Simulation summary

anatase HfO2 / DFT-LDA / relative energy (fluorite-type polymorph taken as zero): 37.48 meV atom⁻¹
rutile-type ZrO2 (space group P42/mnm) / DFT (PBE) (remark: doubtful: it includes the strain energy of another functional's geometry) / relative energy (fluorite-type polymorph taken as zero): -30.18 meV atom⁻¹